Within transition-state theory on ωB97M-V//r2SCAN+rVV10, the reaction (O)2AlCl* + H2O → (O)2Al(OH)* + HCl (co-reactant's ligand exchange; following O-H* + AlCl3 → O-AlCl2* + HCl and then O-H* + O-AlCl2* → (O)2AlCl* + HCl; the grafted Al is bonded to two O and one OH of the surface) on hydroxylated α-Al₂O₃(0001) with 15.3 bridging OH/nm² (1.37 nm² cell) (remark: r2SCAN+rVV10 missed its lab check on barriers; the products lie above the transition state; the saddle may be that of another motion) is found to have a log10 k (s⁻¹) for barrier crossing from the adsorbed state, 300 °C of 7.3 and a log10 k (s⁻¹) for barrier crossing from the adsorbed state, 400 °C of 8.0. the second TS in the aqueous Si-Ge bond-breaking reaction between HF and the Si(OH)₃-GeH₃ cluster model of SiGe (3 further explicit waters, etchant at 1 mol/L, associative path; at this point: Si-Ge breaks) was studied in B3LYP-D4/C-PCM, where its Si–Ge_LG distance (LG: leaving group) equals 3.176 Å and its unsigned wavenumber of the imaginary mode equals 73 cm⁻¹.